{"formula": "interstitial nitrogen just below the ruthenium (101̄0) surface", "case": "most favorable subsurface site in the 2.15–4.3 Å depth range for the most weakly adsorbed atom at a coverage of 4.3 N atoms per nm² (3 per supercell), the rest left on the surface", "xc": "BEEF-vdW on rescaled rev-vdW-DF2 geometries", "remark": "the same calculation in rev-vdW-DF2 missed its lab check on pure metals", "energy referenced to nitrogen adsorbed on the surface [eV]": 2.41}